{"compound": "Si", "space_group": "Fd-3m", "system": "interstitial argon atom at the Frank partial dislocation bounding an extrinsic stacking fault, Burgers vector 1/3⟨111⟩, line along ⟨110⟩, fault plane (111), core structure: 5/7 ring, with every atom fourfold, one defect per 15.4 Å of line", "method": "dielectric-dependent r2SCAN hybrid on r2SCAN geometries", "remark": "the same calculation in r2SCAN missed its lab check", "dislocation binding energy of the defect with charge 0, positive if attractive [eV]": 3.14}